Within r²SCAN, the (101) surface of AgAl2CuS4 (Pc, no. 7) is found to have a specific surface energy of 0.57 J m-2.